Calculated properties

* monoclinic Zn4BeO5 (P2_1): r2SCAN magnetic moment 0.00 μB per atom
* rhombohedral ThW6Te8 (R-3): r2SCAN+rVV10 volume 24.9 Å³ per atom
* tetragonal CaPb4Te5 (I4/m), temperature: 600, bands: hse06, carriers: holes, doping: 19: strained cells' levels (r2SCAN, without spin-orbit coupling) holes' deformation potential 1.9 eV
* B1 AlN: HSE06 theoretical band gap 6.14 eV; vs experiment: AlN (wurtzite, P63mc): band gap = 6.2 eV (300 K, direct)
* tetragonal LiZr3N4 (I4/mmm): PBEsol phonon-limited resistivity at 300 K along the best direction 17.49 μΩ cm, ratio of the highest to the lowest resistivity by direction 1.58, phonon-limited resistivity at 77 K by Ziman's formula 1.21 μΩ cm, rise of the phonon-limited resistivity with temperature at 300 K 0.479 % per K, Drude lifetime of the electrons at 300 K 11.1 fs, plasma energy in PBEsol 4.71 eV
* triclinic AgMgF5 (P-1): r2SCAN bulk modulus 39 GPa
* cubic SnS2 (Fd-3m): r2SCAN density 4.27 g/cm³, energy above competing phases -79 meV/atom, cohesive energy 3.54 eV/atom; vs experiment: SnS2 (P-3m1): density = 4.5 g/cm³ (288 to 298 K), cohesive energy = 3.49 eV per atom (heats of formation)
* tetragonal BaIr4Ge4 (I4/m): r2SCAN shear modulus 31 GPa, Young's modulus 86 GPa
* cubic NbNi (Fd-3m), (311)-oriented surface, spin-unpolarized: r2SCAN surface energy 2.54 J/m²
* tetragonal AlIrTeO6 (P4_2nm), temperature: 300: Boltzmann equation in r2SCAN mean lattice thermal conductivity in r2SCAN at 300 K 29.9 W/(m K), lattice thermal conductivity in its worst direction at 300 K by the Boltzmann equation in r2SCAN 27.97 W/(m K), ratio of the best direction's lattice thermal conductivity to the worst's at 300 K by the Boltzmann equation in r2SCAN 1.21, mean width of the phonons, as a share of their frequency, at 300 K by the Boltzmann equation in r2SCAN 0.70 %, share of the lattice thermal conductivity that is tunnelling between modes at 300 K by the Boltzmann equation in r2SCAN 0.86 %
* rhombohedral GaGe2As (R3m), temperature: 300, mass of: Ga, mass: 27.0: Boltzmann equation in r2SCAN+rVV10, with Ga's mass set to 27 mean lattice thermal conductivity at 300 K by the Boltzmann equation in r2SCAN, with one element's mass changed 40.78 W/(m K), lattice thermal conductivity in its best direction at 300 K by the Boltzmann equation in r2SCAN, with one element's mass changed 46.16 W/(m K), lattice thermal conductivity in its worst direction at 300 K by the Boltzmann equation in r2SCAN, with one element's mass changed 30.02 W/(m K), ratio of the best direction's lattice thermal conductivity to the worst's at 300 K by the Boltzmann equation in r2SCAN, with one element's mass changed 1.54, mean lattice thermal conductivity with one isotope of each element at 300 K by the Boltzmann equation in r2SCAN, with one element's mass changed 44.15 W/(m K), mean width of the phonons, as a share of their frequency, at 300 K by the Boltzmann equation in r2SCAN, with one element's mass changed 0.38 %
* In4Se3 (Pnnm), temperature: 600, bands: hse06, carriers: electrons, doping: 19: strained cells' stresses (r2SCAN+rVV10) longitudinal modulus, as AMSET was given it 58 GPa